Simulation summary

ωB97X-D3(BJ) gives the gas-phase oxidative addition of HBr to NiCl₂ to form NiHBrCl₂ (remark: spin-contaminated; a species has a lower, rearranged form) a net atomic charge of Ni in the product from Hirshfeld population analysis of 0.21 e.